Calculated properties

amorphous InGaZnO4 of low density (5.53 g/cm³), Zn atom (bonded to 5 O; to 4 O without the defect; 2.74 Å from the defect) at interstitial H (charge -1; as a hydroxyl; nearest metals Zn at 2.5 Å, Zn at 2.5 Å, Zn at 2.7 Å, Zn at 3.2 Å and Zn at 3.6 Å)
functional: DFT (r2SCAN)
remark: such values missed their lab check; a learned potential made the glass; it may ionize in a larger cell; metals trap two of the electrons, and in HSE06 such forms are almost never as stable as charge +1; includes a lasting rearrangement of the glass
⁶⁷Zn quadrupolar coupling constant C_Q: -15.2 MHz
quadrupole asymmetry parameter η: 0.76